{"compound": "unsupported (111) nanosheet comprising 5 cationic layers of m-ZrO2 (P21/c)", "system": "adsorbate-free (1 × 2) surface unit cell", "method": "PBEsol on r²SCAN+rVV10 geometries", "remark": "not checked against measurements", "E_surf (mean of both faces) [J/m²]": 1.3, "E_rel (reference: bulk monoclinic P21/c) [meV per cation]": 395.5, "absolute difference in E_vac between the top and bottom surfaces [eV]": 0.00}
{"compound": "unsupported (-111) nanosheet comprising 3 cationic layers of m-HfO2 (P21/c)", "system": "H2O adsorbed on both faces, 4 per 44 Å² on each", "method": "LDA on r²SCAN+rVV10 geometries", "remark": "the same calculation in r2SCAN+rVV10 missed its lab check", "E_surf (mean of both faces, relative to the crystal and free H2O at 0 K) [J/m²]": -0.8, "ΔE_ads per H2O vs. the bare slab (exothermic if negative) [eV]": -1.522}
{"compound": "antipolar Pbca Hf0.5Zr0.5O2 (001) slab in vacuum (8 cation layers)", "system": "orientation given in the axes of a 10.0 × 5.2 × 5.1 Å cell, Hf planes alternating with Zr planes, both faces clean", "method": "LDA on r²SCAN+rVV10 geometries", "remark": "not checked against measurements", "E_surf (mean of both faces) [J/m²]": 2.0, "E_rel (reference: bulk monoclinic P21/c) [meV per cation]": 441.4, "parent-crystal ΔE vs. bulk monoclinic (P21/c) [meV per cation]": 27.2, "absolute difference in E_vac between the top and bottom surfaces [eV]": 0.00}